Calculated properties

PBEsol predicts that a 3-atom Mn cluster on bare Si(100), with buckled dimers (p(2×2)) (unreacted with the surface) (remark: the same calculation in r2SCAN+rVV10 missed its lab check; an atom lies within the surface; may include a change of the surface itself; the heaped form may be barely stable, or a saddle; the flat form isn't level) has an energy of the heaped or upright form relative to the flat-lying form of 0.44 eV.
r2SCAN on HSE06 geometries gives Ti on Al's site next to Zn on Al's site in wurtzite AlN (P63mc) (charge -1, spin 1/2, about Cs symmetry, nucleus: Al with 4 N at 1.87 to 1.91 Å, 3.19 Å from the atom with the most spin, mean of 2 alike) (remark: the isotropic part lacks core polarization) a ²⁷Al Fermi contact coupling A_iso of 10.8 MHz and a ²⁷Al dipolar hyperfine coupling b (A∥ = a_iso + 2b) of 1.02 MHz.
RPBE gives a lattice vacancy complexed with a substitutional cobalt atom in Ta (Im-3m, cubic) (in the lowest-lying minimum on its diffusion path) (remark: the same calculation in PBEsol missed its lab check) a lowest principal elastic dipole moment (positive sign: defect expands the lattice) of -19.4 eV, an intermediate eigenvalue of the elastic dipole tensor (positive for lattice expansion) of -19.4 eV and a largest eigenvalue of the defect force-dipole tensor (positive when the defect expands the lattice) of -19.1 eV.
HSE06 predicts that an yttrium dopant on an aluminum site complexed with a carbon dopant on an aluminum site in corundum (Al2O3) (charge +2, spin 1/2, about C1 symmetry, nucleus: O with 4 Al at 1.88 to 2.05 Å, 2.34 Å from the atom with the most spin) has a p-orbital spin population in the atom's PAW sphere of 0.198 electrons.
HSE06 on r2SCAN geometries predicts that Ir interstitial in a-Ta3N5 (charge state +1, EF at midgap, averaged over the lowest-energy site of each cell) (remark: not checked against measurements; a learned potential made the glass) has an E_sol vs. isolated Ir atom of -6.40 eV.
PBEsol gives diffusion of the interstitial H along the coincidence interface of C54 TiSi2(001) with Si-terminated 3C-SiC(111) (coincidence cell of 3:7 surface cells, in-plane misorientation 10.7°, SiC slab strained by 1.6% and 1%, a axis shortest and c axis longest) (remark: the same calculation in r2SCAN missed its lab check; an idealized interface) an energy barrier to migration along [110] of 0.82 eV, a migration energy barrier for the in-plane direction perpendicular to [110] of 0.82 eV, a lowest activation energy for migration along the boundary minus that in the bulk of 0.38 eV and a migration barrier in the easiest direction minus the bulk's, plus the segregation energy of 0.08 eV.
PBEsol gives the band of the antisymmetric C-H stretch of CH3 bonded to Al (8 modes per cell) at the reacting site after the step O-SiMe3* + Al2Me6 → O-Al2Me5* + SiMe4 (earlier: SiMe3(NMe2) binds at O-H and loses NMe2 as HNMe2) on alpha-cristobalite SiO2 (101) surface carrying 4.9 × 10¹⁴ single silanols/cm² (slab model with a cell area of 1.6 nm²) (remark: not checked against measurements; the product may have lower forms) an IR band intensity per simulation cell (electric field along the surface normal) of 19 km/mol.
r2SCAN+rVV10 predicts that the reaction Y-O + NH3 → Y-NH2 + H-O of one molecule with one Y-O bond in vitreous Y2O3 (one scissile bond of 2.12 Å picked for a low-energy TS, attacked Y centre bearing 5 O, departing O bearing 4 Y at 96°, 98° and 160° to the scissile bond) (remark: a learned potential made the glass; other bonds change too) has a change in zero-point energy on forming the prereaction complex from the gas-phase molecule and the empty glass of 0.10 eV.
RPBE on r2SCAN+rVV10 geometries gives Zr adatom on a free-standing 1H-WS2 monolayer with a nearest-neighbour S divacancy in the top layer (remark: the same calculation in r2SCAN+rVV10 missed its lab check) a binding energy at the most stable site, relative to the free atom (positive = bound) of 5.74 eV, a penetration transition-state energy vs. free atom of -0.71 eV, an energy of the lowest-energy site referenced to the adatom on the pristine sheet of -3.99 eV and an energy change from an adatom on the pristine sheet to the transition state for crossing the sheet of 1.05 eV.
HSE06 on r2SCAN+rVV10 geometries predicts that Y-doped m-HfO2 (P21/c), 6.25 cat% Y, with 1.56% compensating O vacancies (polar-phase (001) in-plane lattice, ε∥ = -1%, this phase in its lowest-energy epitaxial orientation, single quasirandom Hf30Y2O63 supercell) (remark: not checked against measurements) has a ΔE_HOMO relative to the polar Pca2_1 film, aligned at the anions of -0.09 eV and a CBM relative to the polar Pca21 film's CBM, anion-aligned of 0.12 eV.
ωB97M-V/SMD//B3LYP-D4 gives the first transition state in the aqueous oxidation of the Ge-Si bond of GeH(SiH3)(OH)-SiH3 (a cluster model of SiGe) by H2O2 with F⁻ (3 further explicit waters, etchant at 1 mol/L, its parts already together, multistep oxidation; at this point: Si-O forms and H transfer) a Ge(central)–Si(leaving) Wiberg index of 0.94, an IAO atomic charge at the Ge centre of 0.43 e and a charge of the departing Si atom in the intrinsic atomic orbital basis of 0.55 e.
r2SCAN+rVV10 predicts that the band of the bend of CH bonded to two C and Ir (mixed with the C-C stretch of CH bonded to two C and Ir; bend of CH bonded to two C and Ru; the 3rd highest in wavenumber of 5 such; 2 modes per cell) at the reacting site after the step RuCp2 → Ru(C5H5)* + C5H5* on uncovered (111) face of iridium (slab model with a cell area of 1.0 nm²) (remark: the product may have lower forms) has a participation of the named motion in the band of 63 %.
HSE06 on r2SCAN+rVV10 geometries predicts that AbbA BccB AbbA BaaB-stacked 4-layer GaSe (site order: bottom to top, uppercase = anion) (remark: not checked against measurements) has a CBM weight on layer 1 from the bottom of 19 %, a CBM weight on layer 2 from the bottom of 31 %, a CBM weight on layer 3 from the bottom of 31 % and a CBM weight on layer 4 from the bottom of 19 %.
binary-encounter-Bethe (BEB) theory on G0W0 levels//ωB97X-D3(BJ) predicts that gaseous InHF (name: fluorohydridoindium) (remark: not checked against measurements) has an electron-impact total ionization cross section (TICS) at 70 eV of 5.86 Å², an electron-impact total ionization cross section (TICS) at 100 eV of 5.99 Å², an electron-impact total ionization cross section (TICS) at 200 eV of 5.24 Å², an electron-impact total ionization cross section (TICS) at 500 eV of 3.40 Å² and an electron-impact total ionization cross section (TICS) at 1000 eV of 2.15 Å².
harmonic transition-state theory on rev-vdW-DF2 predicts that the reaction SiHCl3* → SiHCl2* + Cl* on Ni-terminated δ-Ni2Si(100) (axes b < a < c) precovered with 5.7 CO per nm² (periodic surface cell of 1.05 square nanometres) (remark: this method missed its lab check on clean surfaces' barriers; the layer rearranges into a higher form than its reference, and a lower one may exist; the saddle has no imaginary mode on a rigid slab; the barrier may be too low, as DFT didn't follow the whole path) has a log10 of the reverse reaction rate per site in s⁻¹ at unit coverages and 300 °C of 2.1.
LAK on r2SCAN geometries gives an In atom (bonded to 6 O; 2.80 Å from the defect) at interstitial H (charge +1; as a hydroxyl; nearest metals Zn at 2.4 Å, Zn at 2.4 Å, Zn at 2.5 Å, Zn at 2.6 Å and In at 2.8 Å) in a-InZnO (In:Zn = 1:2) (remark: such values missed their lab check, which had only other elements; a learned potential made the glass) an indium-115 quadrupolar coupling C_Q of 124 MHz.
r2SCAN+rVV10 gives bare Rh(111) following bromine adsorption, 1.3 × 10¹⁴ cm⁻² Br added (in-plane supercell area: 0.75 nm2) (remark: its electronic state is in doubt; r2SCAN+rVV10's magnetism here may be an artefact; this method missed its lab check on level shifts) a WF of 5.08 eV and a ΔΦ relative to the unmodified surface of -0.17 eV.
RPBE on r2SCAN geometries gives substitutional lithium on an zirconium site in a-ZrB2 (site-averaged) (remark: not checked against measurements; a learned potential made the glass; sites were chosen for an easy hop of the host's atom) an E_bind to an adjacent Zr vacancy (> 0 for attraction) of 0.09 eV, an activation barrier for a jump into an adjacent vacant Zr site of 0.26 eV and a relative activation energy for vacancy hopping vs Zr (barrier difference less binding) of -1.16 eV.
HSE06 on r2SCAN geometries gives an O atom (bonded to 2 In and 1 Ga; 2.89 Å from the defect) at interstitial H (charge +1; as a hydroxyl; nearest metals Ga at 2.4 Å, In at 2.6 Å, In at 2.7 Å, In at 2.9 Å and In at 3.1 Å) in amorphous In-Ga oxide (In:Ga = 3:1) (remark: such values missed their lab check; a learned potential made the glass) a ¹⁷O NMR quadrupolar coupling parameter C_Q of 6.53 MHz.
r2SCAN+rVV10 predicts that a substrate-free film of 7 cation layers cut parallel to (0001) from a wurtzite-type ZnO crystal (P63mc) (2×2 slab, 2 OH⁻ on the positive face and 2 H⁺ on the negative face, 1 Be on the Zn sublattice per 36 Å² cell, in the outermost cation layer next to the H⁺-covered face) (remark: not checked against measurements) has a mean Δ bond vector, doped vs undoped, cation layer 7 from the positive end of the polarization of 0.21 angstrom.
detailed balance with unit sticking on rev-vdW-DF2 predicts that Ti(C6H6)2 adsorbed on the Si/Ti-terminated Ti5Si3(0001) surface (remark: this method missed its lab check on binding energies) has a log10 k_des(200 °C) in s⁻¹ of -8.5, a log10 k_des(300 °C) in s⁻¹ of -3.7 and a log10 k_des(400 °C) in s⁻¹ of -0.4.
HISS gives an O vacancy near the interface of nitrided SiO2 on 4H-SiC(11-20) (d = 5.3 Å from interface 1 into a-SiO2, local coordination 2 × Si) (remark: one site in one model; a metastable level in HSE06; the same calculation in HSE06 missed its lab check) an Et − Ev (+2/+1), 4H-SiC of 0.32 eV.
optB88-vdW on rev-vdW-DF2 geometries predicts that an ordered monolayer of the thiol C8H18S (R-SH → RS* + ½ H2, R = octyl) on pristine RuAl(110) (molecular coverage 3.99 nm⁻², 1 per periodic cell) (remark: not checked against measurements; r2SCAN+rVV10's magnetism here may be an artefact) has a per-molecule reaction energy ΔEr (from the uncoated surface and gaseous reactant, ΔEr < 0 favorable) of -2.94 eV.
r2SCAN gives a Zn atom (with a share of the trapped electrons; neighbours O at 2.01, 2.05 and 2.08 Å; nearest metal Zn at 2.44 Å; 4.5 Å from the defect) at interstitial H (charge -1; as a hydroxyl; nearest metals Zn at 2.3 Å, Zn at 2.5 Å, Zn at 2.5 Å, Zn at 2.6 Å and Zn at 2.9 Å) in amorphous In-Ga-Zn oxide (In:Ga:Zn = 1:1:4) (remark: such values missed their lab check; a learned potential made the glass; metals trap two of the electrons, and in HSE06 such forms are almost never as stable as charge +1; includes a lasting rearrangement of the glass) a ⁶⁷Zn NMR quadrupolar coupling parameter C_Q of 14.7 MHz and a ηQ of 0.70.
r2SCAN predicts that an O atom (bonded to 3 In and 1 Zn; to 3 In without the defect; 3.18 Å from the defect) at interstitial H (charge -1; as H on metal; nearest metals In at 1.9 Å, In at 2.0 Å, Zn at 2.7 Å, In at 3.2 Å and In at 3.4 Å) in amorphous In-Zn oxide (In:Zn = 5:1) (remark: such values missed their lab check; a learned potential made the glass; usually not the lowest form at this charge) has a ¹⁷O NMR quadrupolar coupling parameter C_Q of -2.51 MHz and a ηQ of 0.12.
RPBE on r2SCAN geometries gives vacancy-mediated osmium diffusion in molybdenum carbide MoC (P-6m2, hexagonal) (occupying the C lattice site, associated with a missing C atom) (remark: the same calculation in r2SCAN missed its lab check) a diffusion activation energy at constant vacancy concentration of 1.65 eV.
r2SCAN+rVV10 predicts that tantalum- and nitrogen-doped tetragonal Hf0.5Zr0.5O2 (space group P42/nmc) with Ta on 12.5% of the cation sites and N on 6.25% of the anion sites (0 GPa, Hf14Zr14Ta4O60N4 quasirandom supercell, single configuration) has a mean Bader charge on Ta atoms of 2.90 e, a mean Bader charge on Hf atoms of 2.73 e, a mean Bader charge on Zr atoms of 2.69 e, a mean Bader charge on O atoms of -1.35 e and a mean Bader charge on N atoms of -1.64 e.
harmonic transition-state theory on rev-vdW-DF2 gives surface decomposition of CH3Cl* to CH3* + Cl* on the Al termination of Ni2Al3(10-11) (remark: this method missed its lab check on barriers) a log10 of the forward rate coefficient in s⁻¹ at 200 °C of 11.0, a log10 of the forward rate coefficient in s⁻¹ at 300 °C of 11.4, a log10 of the forward rate coefficient in s⁻¹ at 400 °C of 11.6, a log10 of the reverse reaction rate per site in s⁻¹ at unit coverages and 300 °C of -11.7 and a log10 γ at 300 °C, γ = reaction probability per gas-surface collision of -0.2.
one-shot HSE06 on r2SCAN+rVV10 orbitals and geometries gives a free-standing (110) slab of tetragonal (P42/nmc) HfO2 with 6 cation layers (NH3 adsorbed on both surfaces at 2 per 26 Å² each, indexed to lattice parameters 3.6, 3.6 and 5.2 Å) (remark: not checked against measurements; it may have no barrier to the lower form; sensitive to the arrangement of H; only metastable; the k-mesh can miss a band edge) an ionization energy averaged over both surfaces of 5.54 eV, a mean electron affinity of the two faces of 0.53 eV and a computed band gap (counting any surface states) of 5.0 eV.
LDA gives tetragonal (P42/nmc) HfO2 with La on 9.38% of the cation sites and V on 9.38% of the cation sites (stress-free, one quasi-random Hf26La3V3O64 cell) (remark: the same calculation in r2SCAN+rVV10 missed its lab check; the polar phase is strongly distorted; the tetragonal cell is distorted, and is tetragonal only on average) a total energy difference with respect to the polar Pca2_1 polymorph of -30.5 meV per formula unit.
PBE0-D3(BJ)/SMD//B3LYP-D4 gives the SiH(OH)2-H + CH3CO3H reaction (Si–H oxidation, aqueous) (1 M etchant, +3 explicit H2O, multi-step oxidation) (remark: this method missed its lab check) an overall free-energy barrier ΔG‡ (25 °C, largest climb from the reactants or any earlier minimum) of 78.5 kJ mol⁻¹ and a log10 of the Eyring rate constant per bond (s⁻¹) at 25 °C and 1 M etchant of -1.0.
HSE06 predicts that a silicon vacancy close to the Si(001)/Si2N2O interface (site with 4 bonded Si neighbours, 5.0 Å into Si from interface 2) (remark: one site in one model; its rebonding leaves an atom further out short of a bond; this method missed its lab check) has an isotropic Si-29 hyperfine coupling constant of the atom with the largest spin density, charge state +1 of -245.7 MHz.